## orthorhombic Tl3FeCl5 (Fmmm, #69), manganese-on-thallium substitution (MnTl) (9-fold site), 1/12 substitution
DFT-HSE06 results
calculated gap between filled and empty levels: 0.048 eV
net spin moment of the cell: 20 μB
largest spin moment on one atom: 4.484 μB

## tetragonal AgCuZnSiTe4 (I-4, #82), germanium-on-silicon substitution (GeSi), 1/4 substitution
DFT-PBEsol results
calculated gap between filled and empty levels: 0.000 eV

## hexagonal Rb2NaAs (P63/mmc, #194), tin-on-arsenic substitution (SnAs), 1/8 substitution
DFT-PBEsol results
remark: doubtful: the moment doesn't fit the electron count, so bands are partly filled on this k-mesh
calculated gap between filled and empty levels: 0.000 eV

## rhombohedral In6AlN7 (R3m, #160)
r²SCAN+D3(BJ) results
calculated gap between filled and empty levels: 0.178 eV